Calculated properties

With r²SCAN, for the best-conducting or the mean polarisation, we obtain for PaSc₂Fe (Pnma) (remark: above a zero of ε1 at 0.40 eV that is too damped to count) a lowest plasmon resonance energy (max-conductivity or avg. polarization) of 15.43 eV.

Calculations on Ca₃AuGe₃ (C2/m) with r2SCAN meta-GGA yield a total magnetic moment per atom of 0.0 μB/atom.

With r2SCAN meta-GGA, we obtain for the RuCu₂Ga₇ (110) surface (P4/mnc) a work function φ of 4.2 eV.

Calculations on ordered Hg₀.₇₅Cd₀.₂₅Te (P4̄3m) with r2SCAN meta-GGA yield a phonon MFP at 50% of cumulative κL at 300 K from the Boltzmann transport equation with r2SCAN of 19.9 nm and a 4ph scattering rate Γ_4ph normalised by the total rate for heat-carrying modes at 300 K (BTE with r2SCAN force constants) of 43.7 %.

Calculations on Ta₂Co₃Si (P6₃/mmc) with r2SCAN meta-GGA yield a calculated density of 12.55 g/cm^3, a decomposition energy (negative if stable) of 14 meV/atom, an atomization energy per atom of 6.19 eV/atom and a N(EF) of 0.91 per eV per atom.

Calculations on Sc₃SbSe₂ (C2/c) with r2SCAN meta-GGA yield an imaginary part of the interband dielectric function averaged over 800–2500 nm of 6.0, a spectrally averaged (700–1350 nm) volume-normalised absorption of a small nanosphere in water of 17.6 μm² per μm³ and a spectrally averaged (400–700 nm) volume-normalised absorption of a small nanosphere in water of 15.3 μm² per μm³.

Calculations on Sc2CrGe2 (P4/mbm) (no spin) with r2SCAN meta-GGA yield an atomic volume of 17 A^3/atom.

Calculations on ullmannite-type IrSbSe (P213) with HSE06 hybrid DFT yield a HSE06 Fermi surface complexity factor for electrons of 4.1, a minimum eigenvalue of the electron effective mass tensor at the HSE06 level of 1.57 m_e, a HSE06 electron effective mass along the heaviest direction of 1.57 m_e, a minimum same-k energy spacing from the lowest conduction band to the next near the conduction band minimum in HSE06 of 0.03 eV, an assured electron complexity factor (HSE06) of 3.7 and an assured electron density-of-states effective mass (HSE06) of 2.56 m_e.